{"formula": "standard-density a-SiO2 network prepared by the bond-switch technique", "case": "one CH4 molecule, static structure, most stable location in one simulation box, center-to-nearest-atom distance in undisturbed glass: 3.2 Å, shortest contact: H···O 2.65 Å", "xc": "r2SCAN+rVV10", "remark": "the glass is a bond-switching model", "harmonic wavenumber of the guest with the glass held still (7th highest mode) [cm-1]": 1310, "harmonic wavenumber of the guest with the glass held still (8th highest mode) [cm-1]": 1310, "harmonic wavenumber of the guest with the glass held still (9th highest mode) [cm-1]": 1300, "harmonic wavenumber of the guest with the glass held still (10th highest mode) [cm-1]": 190, "harmonic wavenumber of the guest with the glass held still (11th highest mode) [cm-1]": 150, "harmonic wavenumber of the guest with the glass held still (12th highest mode) [cm-1]": 110}